Crystal & Theory & Remark & Result \\
\hline
amorphous Zn59Ge21W14Sn6 oxide & r2SCAN with HSE06's shift & a learned potential made the glass & calculated optical gap E$_{opt}$ from Tauc extrapolation 3.69 eV; index of refraction at 633 nm 1.939 \\
HfON glass (36.9 at.% Hf, 41.6 at.% O and 21.5 at.% N) & r2SCAN with HSE06's shift & a learned potential made the glass & calculated optical gap E$_{opt}$ from Tauc extrapolation 3.55 eV; index of refraction at 633 nm 2.385 \\
amorphous Hf63Al37 oxynitride with 50% N & r2SCAN with HSE06's shift & a learned potential made the glass & calculated optical gap E$_{opt}$ from Tauc extrapolation 3.47 eV; index of refraction at 633 nm 2.298 \\
AlSiON glass (27.4 at.% Al, 14.7 at.% Si, 32.4 at.% O and 25.5 at.% N) & r2SCAN with HSE06's shift & a learned potential made the glass & calculated optical gap E$_{opt}$ from Tauc extrapolation 4.81 eV; index of refraction at 633 nm 1.831 \\
amorphous Ti58Nb24Bi18 oxide & r2SCAN with HSE06's shift & a learned potential made the glass & calculated optical gap E$_{opt}$ from Tauc extrapolation 3.80 eV; index of refraction at 633 nm 2.403 \\
SiAlYON glass (19 at.% Si, 9.5 at.% Al, 9.5 at.% Y, 52.7 at.% O and 9.3 at.% N) & r2SCAN with HSE06's shift & a learned potential made the glass & calculated optical gap E$_{opt}$ from Tauc extrapolation 5.68 eV; index of refraction at 633 nm 1.735 \\
zirconium lanthanum oxide glass (La/(Zr+La) = 0.17) & r2SCAN with HSE06's shift & a learned potential made the glass & calculated optical gap E$_{opt}$ from Tauc extrapolation 5.17 eV; index of refraction at 633 nm 2.169 \\
hafnium aluminum tantalum oxide glass (Al/(Hf+Al+Ta) = 0.24, Ta/(Hf+Al+Ta) = 0.17) & r2SCAN with HSE06's shift & a learned potential made the glass & calculated optical gap E$_{opt}$ from Tauc extrapolation 5.02 eV; index of refraction at 633 nm 2.029 \\
tantalum niobium yttrium oxide glass (Nb/(Ta+Nb+Y) = 0.3, Y/(Ta+Nb+Y) = 0.1) & r2SCAN with HSE06's shift & a learned potential made the glass & calculated optical gap E$_{opt}$ from Tauc extrapolation 4.34 eV; index of refraction at 633 nm 2.091 \\
lanthanum tantalum hafnium oxide glass (Ta/(La+Ta+Hf) = 0.45, Hf/(La+Ta+Hf) = 0.09) & r2SCAN with HSE06's shift & a learned potential made the glass & calculated optical gap E$_{opt}$ from Tauc extrapolation 5.08 eV; index of refraction at 633 nm 2.069 \\
zinc tungsten germanium oxide glass (W/(Zn+W+Ge) = 0.15, Ge/(Zn+W+Ge) = 0.13) & r2SCAN with HSE06's shift & a learned potential made the glass & calculated optical gap E$_{opt}$ from Tauc extrapolation 3.44 eV; index of refraction at 633 nm 1.960 \\
Ge–Se glass (36 at.% Ge and 64 at.% Se) & r2SCAN with HSE06's shift & a learned potential made the glass; this method failed a lab check: Tauc gap, between like materials & calculated optical gap E$_{opt}$ from Tauc extrapolation 1.45 eV \\